Simulation summary

## bare AlN (10-10) substrate, Br atom (bonded to Al of the surface) of reacted HBr (split into Br (on Al) and H (on N)), adsorbate coverage of 1.08 per nm²
HSE06 ΔSCF on r2SCAN+rVV10 geometries results
remark: its lab check passed, but had no case like this; other products may be lower
E_B(Br 3d5/2) (adsorbate-free surface E_vac = 0, calibrated to one experimental line): 73.60 eV

## Ru(0001), with a full layer of H in fcc hollows, Br atom (bonded to 3 Ru of the surface) of adsorbed atomic Br, coverage 0.99 per nm²
RPBE ΔSCF on r2SCAN+rVV10 geometries results
remark: a bond of the surface opens
Br 3d5/2 core-electron binding energy (CEBE) from E_F on a scale anchored to one measured line: 69.05 eV

## hydroxylated monoclinic HfO2(-111), with 2.3 terminal OH and 2.3 bridging OH per nm², Br atom (in Br3Hf; bonded to Hf) of the adsorbed product of the step O-H* + HfBr4 → O-HfBr3* + HBr, coverage 0.76 per nm²
HSE06 ΔSCF on r2SCAN+rVV10 geometries results
remark: its lab check passed, but had no case like this; the product may have lower forms
E_B(Br 3d5/2) (adsorbate-free surface E_vac = 0, calibrated to one experimental line): 74.01 eV

## bare NiAl (110) substrate, Br atom (in Br3Si; bonded to Si, and to Al of the surface) of reacted SiBr4 (split into Br3Si (on Al and Ni) and Br (on Al and Ni)), adsorbate coverage of 1.08 per nm²
r2SCAN ΔSCF on r2SCAN+rVV10 geometries results
remark: its lab check passed, but had no case like this; other products may be lower
Br 3d5/2 core-electron binding energy (CEBE) from E_F on a scale anchored to one measured line: 69.33 eV

## gaseous gallium tribromide (GaBr3), Br atom (bonded to Ga; one of 3 alike), isolated molecule
r2SCAN ΔSCF on r2SCAN+rVV10 geometries results
remark: its lab check passed, but lacked some of these elements
Br 3d5/2 ionization potential (IP, relative to vacuum, aligned to one experimental line): 76.35 eV
Br 3d5/2 core-level shift with respect to H-bound Br in gaseous HBr: -1.01 eV
ΔBE_initial(Br 3d5/2) vs. Br bonded to H in HBr(g): 0.15 eV
screening term in ΔE_B(Br 3d5/2) relative to H-bound Br in HBr(g): -1.16 eV

## dried non-crystalline SiO2 with strained, surface-exposed Si and free OH at an areal density of 1.4 nm⁻², Br atom (bonded to Hf; one of 4 alike) of intact adsorbed HfBr4, adsorbate coverage of 0.69 per nm²
PBEsol ΔSCF on r2SCAN+rVV10 geometries results
remark: its lab check passed, but had no case like this; one small patch, and a learned potential made the glass; the surface is metastable, as it has a lower form; at best metastable, as a reacted form is lower
E_B(Br 3d5/2) (adsorbate-free surface E_vac = 0, calibrated to one experimental line): 75.11 eV

## uncovered (111) face of copper, Br atom (bonded to Zr, and to 2 Cu of the surface; one of 2 alike) of intact adsorbed ZrBr4, adsorbate coverage of 1.14 per nm²
RPBE ΔSCF on r2SCAN+rVV10 geometries results
remark: its lab check passed, but had no case like this
Br 3d5/2 core-electron binding energy (CEBE) from E_F on a scale anchored to one measured line: 69.06 eV

## bare Rh(111), Br atom (in BrSi; bonded to Si) of reacted SiBr4 (split into BrSi (on Rh) and 3 × Br (on Rh)), coverage 1.01 per nm²
r2SCAN ΔSCF on r2SCAN+rVV10 geometries results
remark: its lab check passed, but had no case like this; other products may be lower
Br 3d5/2 core-electron binding energy (CEBE) from E_F on a scale anchored to one measured line: 69.34 eV

## Si(100)-(2×1):H,OH with one of each on every dimer and all OH along the same edge of the row, Br atom (bonded to Hf; one of 4 alike) of intact adsorbed HfBr4, adsorbate coverage of 0.85 per nm²
PBEsol ΔSCF on r2SCAN+rVV10 geometries results
remark: its lab check passed, but had no case like this
E_B(Br 3d5/2) (adsorbate-free surface E_vac = 0, calibrated to one experimental line): 74.04 eV

## hydrogen-passivated Si0.5Ge0.5(100)-2×1 surface (one H on each dimer atom), Br atom (bonded to Ge of the surface) of reacted Br2 (split into Br (on Ge) and Br (on Si)), adsorbate coverage of 0.82 per nm²
PBEsol ΔSCF on r2SCAN+rVV10 geometries results
remark: its lab check passed, but had no case like this; one random arrangement of the alloy; other products may be lower
E_B(Br 3d5/2) (adsorbate-free surface E_vac = 0, calibrated to one experimental line): 73.53 eV

## a-Al2O3 functionalized with OH at 7.2 groups/nm², Br atom (bonded to Hf, and to Al of the surface) of intact adsorbed HfBr4, adsorbate coverage of 0.90 per nm²
r2SCAN ΔSCF on r2SCAN+rVV10 geometries results
remark: its lab check passed, but had no case like this; one small patch, and a learned potential made the glass; the surface is metastable, as it has a lower form; a bond of the surface opens
E_B(Br 3d5/2) (adsorbate-free surface E_vac = 0, calibrated to one experimental line): 73.81 eV

## gaseous silicon tetrabromide (SiBr4), Br atom (bonded to Si; one of 4 alike), isolated molecule
PBEsol ΔSCF on r2SCAN+rVV10 geometries results
Br 3d5/2 ionization potential (IP, relative to vacuum, aligned to one experimental line): 76.52 eV
Br 3d5/2 core-level shift with respect to H-bound Br in gaseous HBr: -0.84 eV

## bare MgO (100) substrate, Br atom (bonded to Mg of the surface; accepting an H bond from O) of reacted HBr (split into Br (on Mg) and H (on O)), adsorbate coverage of 0.71 per nm²
PBEsol ΔSCF on r2SCAN+rVV10 geometries results
remark: its lab check passed, but had no case like this; other products may be lower
E_B(Br 3d5/2) (adsorbate-free surface E_vac = 0, calibrated to one experimental line): 72.51 eV

## uncovered (111) face of CoSi2 with a terminal silicon–cobalt–silicon trilayer, Br atom (bonded to Si and Co of the surface) of adsorbed atomic Br, adsorbate coverage of 0.91 per nm²
r2SCAN ΔSCF on r2SCAN+rVV10 geometries results
remark: its lab check passed, but had no case like this
Br 3d5/2 core-electron binding energy (CEBE) from E_F on a scale anchored to one measured line: 68.97 eV

## amorphous Si3N4 surface with 4.3 NH2 and 4.3 NH groups per nm², Br atom (bonded to Hf; one of 4 alike) of intact adsorbed HfBr4, adsorbate coverage of 0.86 per nm²
r2SCAN ΔSCF on r2SCAN+rVV10 geometries results
remark: its lab check passed, but had no case like this; one small patch, and a learned potential made the glass; the surface is metastable, as it has a lower form; at best metastable, as a reacted form is lower
E_B(Br 3d5/2) (adsorbate-free surface E_vac = 0, calibrated to one experimental line): 72.63 eV

## bare amorphous InGaZnO4, Br atom (bonded to 2 Zn of the surface) of reacted HBr (split into Br (on Zn) and H (on O)), coverage 0.86 per nm²
r2SCAN ΔSCF on r2SCAN+rVV10 geometries results
remark: its lab check passed, but had no case like this; one small patch, and a learned potential made the glass; other products may be lower
E_B(Br 3d5/2) (adsorbate-free surface E_vac = 0, calibrated to one experimental line): 74.93 eV